r2SCAN+rVV10 gives the reaction SiMe3(NMe2) → C5H14NSi* + H* (by C-H scission, on the surface's metal atoms; SiMe3(NMe2) = (dimethylamino)trimethylsilane) on bare (100) face of TiN (surface cell area 1.16 nm²) a qB(reacting Ti, TS) from Bader charge analysis of 1.84 e, a qB(reacting C, TS) from Bader charge analysis of -1.10 e and a qB(reacting H, TS) from Bader charge analysis of -0.21 e.